[HISS] CuInSc(11-20) surface [P63/mmc, hexagonal], 4.5 Å film: theoretical bandgap energy = 0.00 eV
[HSE06] LiLuTe2(11-20) surface [R-3m, rhombohedral], 6.3 Å film: theoretical bandgap energy = 1.50 eV
[PBEsol] LaPd2Sn2 [C2/m, monoclinic]: theoretical bandgap energy = 0.00 eV
[HSE06] BaBi2O6(10-11) surface [P-31m, trigonal], 3.7 Å film: theoretical bandgap energy = 2.86 eV [measured: bulk BaBi2O6 (PbSb2O6 type, P-31m): band gap 1.93 eV]
[rev-vdW-DF2] As2AuCs3K2, film, in (11-20) orientation,, about 9 Å thick (on the ordered crystal's own axes), with In for the outermost Au: theoretical bandgap energy = 0.00 eV
[r²SCAN+SOC] NTaV [P3m1, trigonal]: theoretical bandgap energy = 0.00 eV
[HSE06] AlNaSe2 [C2/c, monoclinic]: theoretical bandgap energy = 3.61 eV
[mBEEF] MgPd4Pt(1 0 0) surface [Cmmm, orthorhombic], 5.9 Å film: theoretical bandgap energy = 0.00 eV
[PBEsol] Al6CN5Ti12 [P-31m, trigonal]: theoretical bandgap energy = 0.00 eV
[HSE03] Zr2TiAl3 [P63/mmc], (10-10) surface, 4.7 Å film: theoretical bandgap energy = 0.00 eV
[PBEsol] D022 Ni3Ta(1 0 0) surface, 7.2 Å film: theoretical bandgap energy = 0.00 eV
[LDA] FeV2W [Fm-3m, cubic]: theoretical bandgap energy = 0.00 eV